Calculated properties

According to r2SCAN+rVV10, triclinic AgO₈P₃ (P1̄, #2) has a net moment of 0.00 μB/atom. At the DFT-r2SCAN level, tetragonal Al₄La (I4/mmm, #139) shows a net moment of 0.00 μB/atom. According to r2SCAN+U, monoclinic Mo₈O₂₃ (P2/c, #13) has a net moment of 0.00 μB/atom. According to r2SCAN+rVV10, tetragonal Ba₄Na₃OSi (I4/mcm, #140) has a net moment of 0.12 μB/atom. According to DFT-r2SCAN, Ca2As2O7 (P41212) has a net moment of 0.00 μB/atom. At the r2SCAN+rVV10 level, rhombohedral KMoPb₁₂S₁₄ (R3̄, #148) (remark: the magnetic order is undecided) shows a net moment of 0.11 μB/atom. At the r2SCAN+rVV10 level, Sr3GeO (P63/mmc) shows a net moment of 0.00 μB/atom. At the r2SCAN+rVV10 level, SrZrSb (P4/nmm) (remark: the magnetic order is undecided) shows a net moment of 0.00 μB/atom. According to DFT-r2SCAN, rhombohedral As₂Ca₈Rb₂Si₃ (R3̄m, #166) has a net moment of 0.00 μB/atom. At the DFT-r2SCAN level, LaY3Hf3N8 (Cmc21) shows a net moment of 0.00 μB/atom. According to r2SCAN+rVV10, rhombohedral AgF₁₈Nb₃ (R3̄, #148) (remark: the magnetic order is undecided) has a net moment of 0.09 μB/atom. At the DFT-r2SCAN level, tetragonal Os₄ScSi₂ (P4₂/mnm, #136) shows a net moment of 0.00 μB/atom. At the DFT-r2SCAN level, pyrite-type As₂Pd shows a net moment of 0.00 μB/atom. According to r2SCAN+rVV10, Hg2AlBr2Cl3 (P21) has a net moment of 0.00 μB/atom. At the r2SCAN+rVV10 level, tetragonal CoSeZr (P4/nmm, #129) (remark: the magnetic order is undecided) shows a net moment of 0.32 μB/atom. According to DFT-r2SCAN, monoclinic AgO₆Sr₄ (C2/c, #15) has a net moment of 0.00 μB/atom. According to DFT-r2SCAN, cubic BRh₆Y₂ (Fm3̄m, #225) has a net moment of 0.00 μB/atom. According to r2SCAN+U, orthorhombic LiNiO₄V (Imma, #74) has a net moment of 0.00 μB/atom. At the DFT-HSE06 level, Zn2TaN3 (Cmc21) shows a net moment of 0.00 μB/atom. According to DFT-r2SCAN, monoclinic S₄Sc₂Sn (P2/m, #10) has a net moment of 0.00 μB/atom. At the r2SCAN+U level, tetragonal Ba₈LiMg₂MnMo₄O₂₄ (I4/mmm, #139) (remark: the magnetic order is undecided) shows a net moment of 0.10 μB/atom. According to r2SCAN+rVV10, trigonal Ge₄Hf₂ScSe₁₂V (P312, #149) (remark: the magnetic order is undecided) has a net moment of 0.11 μB/atom. At the r2SCAN+rVV10 level, Ti2BiO (P21/m) shows a net moment of 0.00 μB/atom. According to r2SCAN+rVV10, trigonal MgPt₂ (P3̄m1, #164) has a net moment of 0.00 μB/atom. At the r2SCAN+rVV10 level, CsTcO2F4 (Cm) shows a net moment of 0.00 μB/atom. According to r2SCAN+rVV10, triclinic Bi₂Mn₄O₁₇ (P1̄, #2) has a net moment of 0.00 μB/atom. At the r2SCAN+rVV10 level, orthorhombic SbTe₂Zn₃ (Imm2, #44) shows a net moment of 0.00 μB/atom. At the r2SCAN+rVV10 level, VO(AsO4) (P-1) shows a net moment of 0.00 μB/atom. At the DFT-r2SCAN level, fluorite CdF2 (Fm-3m) shows a net moment of 0.00 μB/atom. According to r2SCAN+rVV10, tetragonal Ca₂PbSnTe₄ (P4/mmm, #123) has a net moment of 0.00 μB/atom. According to DFT-r2SCAN, orthorhombic Cl₃PbTl (Pnma, #62) has a net moment of 0.00 μB/atom. According to DFT-r2SCAN, tetragonal Fe₂MnS₄ (I4̄, #82) has a net moment of 0.71 μB/atom.